Calculated properties

Cu2FeSiSe4 [I-42m], evaluated at temperature T = 600 K by r²SCAN → phonon thermal conductivity 2.7 W/mK, isotopically pure κ_ph 2.7 W/mK, polycrystalline lattice thermal conductivity (100 nm grain size) 1.6 W/mK, lattice contribution to the thermal diffusivity 1.4 mm²/s, constant-volume heat capacity 1.93 MJ/(m³ K), specific-heat-weighted anharmonic phonon linewidth in percent of frequency 4.7
trilithium vanadate [Pnma], evaluated at temperature T = 600 K by r²SCAN → κ_ph ∥ a 4.7 W/mK, b-axis lattice thermal conductivity 6.3 W/mK, lattice thermal conductivity along [001] 5.9 W/mK